## LaAuGa6 in P4/mmm, ε_biax = -3% in the (001) plane
r²SCAN results
lattice strain Δd/d0 of the (001) planes: 3.166 %

## Pd5ZnBi in P4/mmm, +2% biaxial strain in the (001) plane
r²SCAN results
lattice strain Δd/d0 of the (001) planes: -2.869 %